Computed values

ordered Cd₀.₁₂₅Zn₀.₈₇₅Se in F4̄3m, cubic by r²SCAN → effective e_33 along the optimum direction 0.03 C m⁻², longitudinal d_max 0.4 pC/N, maximum shear piezoelectric response d_shear 0.7 pC/N, magnitude of the hydrostatic piezoelectric strain constant 0.0 pC/N, maximum g_33 over all directions 4.6 mV m/N, largest electromechanical coupling k_t² 0.0 %
C₂H₉Ag₂N₂S₃Sb in Pc, monoclinic by r²SCAN+rVV10 and r²SCAN → effective e_33 along the optimum direction 0.36 C m⁻², longitudinal d_max 11.9 pC/N, maximum shear piezoelectric response d_shear 12.8 pC/N, magnitude of the hydrostatic piezoelectric strain constant 9.4 pC/N, maximum g_33 over all directions 137 mV m/N, largest electromechanical coupling k_t² 4.0 %
Co3Fe(PO4)4 in Pm by r²SCAN+U and HSE06 → effective e_33 along the optimum direction 0.41 C m⁻², longitudinal d_max 3.3 pC/N, maximum shear piezoelectric response d_shear 5.6 pC/N, magnitude of the hydrostatic piezoelectric strain constant 1.5 pC/N, maximum g_33 over all directions 26.6 mV m/N, largest electromechanical coupling k_t² 0.8 %
SrHfSi₃O₉ in P6̄c2, hexagonal by r²SCAN → effective e_33 along the optimum direction 0.09 C m⁻², longitudinal d_max 0.8 pC/N, maximum shear piezoelectric response d_shear 1.6 pC/N, magnitude of the hydrostatic piezoelectric strain constant 0.0 pC/N, maximum g_33 over all directions 10.7 mV m/N, largest electromechanical coupling k_t² 0.1 %